{"compound": "Hf5Hg3N3", "space_group": "P3m1", "system": "(0001) surface", "method": "RPBE", "remark": "on the first side of (0001), next to Hf", "RPBE dissociative adsorption energy of H2 (adjacent fragments) [eV]": -0.08}
{"compound": "Rh2PtSn", "space_group": "R-3m", "system": "(0001) surface", "method": "RPBE", "remark": "on (0001), next to Pt", "RPBE dissociative adsorption energy of H2 (adjacent fragments) [eV]": -0.40}
{"compound": "As7MoRe2", "space_group": "I4/mmm", "system": "(112) slab", "method": "RPBE", "remark": "on (112), next to Mo", "RPBE dissociative adsorption energy of H2 (adjacent fragments) [eV]": -0.10}
{"compound": "Pd3PtSb4", "space_group": "P2/m", "system": "(110) slab", "method": "RPBE", "remark": "on (110), next to Pd, Pt and Sb", "RPBE dissociative adsorption energy of H2 (adjacent fragments) [eV]": 0.42}
{"compound": "As6GeSi9V8", "space_group": "P4mm", "system": "(001) slab", "method": "RPBE", "remark": "on the GeSiAs2 side of (001), next to Si and V", "RPBE dissociative adsorption energy of H2 (adjacent fragments) [eV]": 0.73}
{"compound": "Rh5IrAs3", "space_group": "I-4m2", "system": "(103) surface", "method": "RPBE", "remark": "on the Rh2Ir side of (103), next to Ir", "RPBE dissociative adsorption energy of H2 (adjacent fragments) [eV]": -0.51}